According to r²SCAN, SnV2O7 (No. 205) has an electron effective mass for density of states calculations of 4.2 m_0, an effective density of states for electrons at T = 300 K of 2.2e+20 cm^-3, an energy offset of the second conduction band from the first of 0.00 eV, an effective mass (holes) of 4.5 m_0, a m_dh* of 8.4 m_0 and a 300 K effective density of valence-band states N_V of 6.1e+20 cm^-3.
According to r2SCAN+rVV10, CsRbAs2S4 (No. 5) has an electron effective mass for density of states calculations of 1.6 m_0, an effective density of states for electrons at T = 300 K of 5e+19 cm^-3, an energy offset of the second conduction band from the first of 0.13 eV, an effective mass (holes) of 4.7 m_0, a m_dh* of 12 m_0 and a 300 K effective density of valence-band states N_V of 1.1e+21 cm^-3.
At the r²SCAN level, olivine-type NaTmGeO4 shows an electron effective mass for density of states calculations of 0.43 m_0, an effective density of states for electrons at T = 300 K of 7.1e+18 cm^-3, an energy offset of the second conduction band from the first of 1.22 eV, an effective mass (holes) of 3.4 m_0, a m_dh* of 6.8 m_0 and a 300 K effective density of valence-band states N_V of 4.5e+20 cm^-3.
At the r²SCAN level, CsRbCN2 (Cm) shows an electron effective mass for density of states calculations of 0.59 m_0, an effective density of states for electrons at T = 300 K of 1.1e+19 cm^-3, an energy offset of the second conduction band from the first of 0.44 eV, an effective mass (holes) of 2.2 m_0, a m_dh* of 3.8 m_0 and a 300 K effective density of valence-band states N_V of 1.9e+20 cm^-3.
At the r²SCAN level, Sr(NH2)2 (No. 14) shows an electron effective mass for density of states calculations of 0.47 m_0, an effective density of states for electrons at T = 300 K of 8e+18 cm^-3, an energy offset of the second conduction band from the first of 2.28 eV, an effective mass (holes) of 1.5 m_0, a m_dh* of 5.2 m_0 and a 300 K effective density of valence-band states N_V of 3e+20 cm^-3.
At the r2SCAN+rVV10 level, CaLa2Se4 (No. 227) shows an electron effective mass for density of states calculations of 1.0 m_0, an effective density of states for electrons at T = 300 K of 2.6e+19 cm^-3, an energy offset of the second conduction band from the first of 0.00 eV, an effective mass (holes) of 1.9 m_0, a m_dh* of 6.0 m_0 and a 300 K effective density of valence-band states N_V of 3.7e+20 cm^-3.
According to r2SCAN+rVV10, TaC2H6SeCl5 (No. 36) has an electron effective mass for density of states calculations of 13 m_0, an effective density of states for electrons at T = 300 K of 1.2e+21 cm^-3, an energy offset of the second conduction band from the first of 0.00 eV, an effective mass (holes) of 3.4 m_0, a m_dh* of 4.5 m_0 and a 300 K effective density of valence-band states N_V of 2.4e+20 cm^-3.
According to r2SCAN+rVV10, K5NpS6 (No. 12) has an electron effective mass for density of states calculations of 34 m_0, an effective density of states for electrons at T = 300 K of 5e+21 cm^-3, an energy offset of the second conduction band from the first of 0.39 eV, an effective mass (holes) of 4.8 m_0, a m_dh* of 6.7 m_0 and a 300 K effective density of valence-band states N_V of 4.3e+20 cm^-3.
According to r2SCAN+rVV10, C10H23NO4 (No. 2) has an electron effective mass for density of states calculations of 4.2 m_0, an effective density of states for electrons at T = 300 K of 2.1e+20 cm^-3, an energy offset of the second conduction band from the first of 0.14 eV, a m_dh* of 23 m_0, a 300 K effective density of valence-band states N_V of 2.8e+21 cm^-3 and a valence-band separation E_v1 − E_v2 of 0.01 eV.
At the r²SCAN level, Cu2(SO4)3 (C2/c) shows an electron effective mass for density of states calculations of 6.5 m_0, an effective density of states for electrons at T = 300 K of 4.2e+20 cm^-3, an energy offset of the second conduction band from the first of 0.00 eV, an effective mass (holes) of 42 m_0, a m_dh* of 30 m_0 and a 300 K effective density of valence-band states N_V of 4.2e+21 cm^-3.
At the r²SCAN level, Sr4CaFe2O6S2 (No. 115) shows an electron effective mass for density of states calculations of 14 m_0, an effective density of states for electrons at T = 300 K of 1.3e+21 cm^-3, an energy of the next same-spin conduction band above the lowest conduction band of 0.00 eV, an effective mass (holes) of 1.8 m_0, a m_dh* of 4.1 m_0 and a 300 K effective density of valence-band states N_V of 2.1e+20 cm^-3.
At the r²SCAN level, LiAgZnF4 (No. 74) shows an electron effective mass for density of states calculations of 0.58 m_0, an effective density of states for electrons at T = 300 K of 1.1e+19 cm^-3, an energy offset of the second conduction band from the first of 4.44 eV, an effective mass (holes) of 12 m_0, a m_dh* of 14 m_0 and a 300 K effective density of valence-band states N_V of 1.4e+21 cm^-3.
At the r2SCAN+rVV10 level, GaPTeS3 (No. 1) shows an electron effective mass for density of states calculations of 0.80 m_0, an effective density of states for electrons at T = 300 K of 1.8e+19 cm^-3, an energy offset of the second conduction band from the first of 0.91 eV, an effective mass (holes) of 0.83 m_0, a m_dh* of 0.88 m_0 and a 300 K effective density of valence-band states N_V of 2.1e+19 cm^-3.
At the r2SCAN+rVV10 level, Na2Y2HfSe6 (C2/m) shows an electron effective mass for density of states calculations of 1.2 m_0, an effective density of states for electrons at T = 300 K of 3.3e+19 cm^-3, an energy offset of the second conduction band from the first of 0.27 eV, an effective mass (holes) of 0.65 m_0, a m_dh* of 1.2 m_0 and a 300 K effective density of valence-band states N_V of 3.3e+19 cm^-3.
At the r²SCAN level, Sr2Fe2OSe2F2 (I4/mmm) shows an electron effective mass for density of states calculations of 8.9 m_0, an effective density of states for electrons at T = 300 K of 6.7e+20 cm^-3, an energy of the next same-spin conduction band above the lowest conduction band of 0.50 eV, an effective mass (holes) of 5.7 m_0, a m_dh* of 6.6 m_0 and a 300 K effective density of valence-band states N_V of 4.3e+20 cm^-3.
At the r²SCAN level, YZr9O20 (No. 1) shows an electron effective mass for density of states calculations of 8.9 m_0, an effective density of states for electrons at T = 300 K of 6.6e+20 cm^-3, an energy of the next same-spin conduction band above the lowest conduction band of 3.57 eV, a separation between the spin-up and spin-down conduction band minima of 3.60 eV, an effective mass (holes) of 4.2 m_0 and a m_dh* of 9.5 m_0.
According to r2SCAN+rVV10, Hg(AsF6)Br (No. 1) has an electron effective mass for density of states calculations of 0.60 m_0, an effective density of states for electrons at T = 300 K of 1.2e+19 cm^-3, an energy offset of the second conduction band from the first of 3.13 eV, an effective mass (holes) of 6.8 m_0, a m_dh* of 12 m_0 and a 300 K effective density of valence-band states N_V of 1e+21 cm^-3.
According to r2SCAN+rVV10, Rb2Na3I5 (No. 12) has an electron effective mass for density of states calculations of 0.32 m_0, an effective density of states for electrons at T = 300 K of 4.6e+18 cm^-3, an energy offset of the second conduction band from the first of 1.22 eV, an effective mass (holes) of 1.8 m_0, a m_dh* of 2.3 m_0 and a 300 K effective density of valence-band states N_V of 8.6e+19 cm^-3.
According to r²SCAN, CuMg2(AsO4)2 (No. 2) has an electron effective mass for density of states calculations of 17 m_0, an effective density of states for electrons at T = 300 K of 1.8e+21 cm^-3, an energy of the next same-spin conduction band above the lowest conduction band of 2.08 eV, an effective mass (holes) of 15 m_0, a m_dh* of 14 m_0 and a 300 K effective density of valence-band states N_V of 1.3e+21 cm^-3.
According to r2SCAN+U, FeInF6 (No. 163) has an electron effective mass for density of states calculations of 30 m_0, an effective density of states for electrons at T = 300 K of 4.1e+21 cm^-3, an energy of the next same-spin conduction band above the lowest conduction band of 0.00 eV, an effective mass (holes) of 19 m_0, a m_dh* of 20 m_0 and a 300 K effective density of valence-band states N_V of 2.3e+21 cm^-3.
At the r2SCAN+rVV10 level, CmH2Br (R-3m) shows an electron effective mass for density of states calculations of 10 m_0, an effective density of states for electrons at T = 300 K of 7.9e+20 cm^-3, an energy of the next same-spin conduction band above the lowest conduction band of 0.01 eV, an effective mass (holes) of 0.59 m_0, a m_dh* of 1.2 m_0 and a 300 K effective density of valence-band states N_V of 3.4e+19 cm^-3.
At the r2SCAN+U level, NaLiCoO3 (C2/c) shows an electron effective mass for density of states calculations of 4.9 m_0, an effective density of states for electrons at T = 300 K of 2.7e+20 cm^-3, an energy of the next same-spin conduction band above the lowest conduction band of 0.62 eV, an effective mass (holes) of 2.6 m_0, a m_dh* of 5.4 m_0 and a 300 K effective density of valence-band states N_V of 3.2e+20 cm^-3.
According to r²SCAN, MgAm2(BO3)2 (C2/m) has an electron effective mass for density of states calculations of 0.64 m_0, an effective density of states for electrons at T = 300 K of 1.3e+19 cm^-3, an energy of the next same-spin conduction band above the lowest conduction band of 0.26 eV, a separation between the spin-up and spin-down conduction band minima of 0.43 eV, an effective mass (holes) of 3.5 m_0 and a m_dh* of 4.3 m_0.
At the r²SCAN level, cubic perovskite RbMgF3 shows an electron effective mass for density of states calculations of 0.48 m_0, an effective density of states for electrons at T = 300 K of 8.3e+18 cm^-3, an energy offset of the second conduction band from the first of 2.21 eV, an effective mass (holes) of 4.2 m_0, a m_dh* of 14 m_0 and a 300 K effective density of valence-band states N_V of 1.4e+21 cm^-3.